| Compound | System | Theory | Remark | Nuclear quadrupole coupling constant C_Q of ¹⁷O [MHz] | EFG asymmetry parameter η |
|---|---|---|---|---|---|
| amorphous In-Ga oxide (In:Ga = 3:1) | O atom (bonded to 4 In at 2.18 to 2.33 Å), defect-free, quenched sample 1 | r2SCAN meta-GGA | such values missed their lab check; a learned potential made the glass | 1.41 | 0.70 |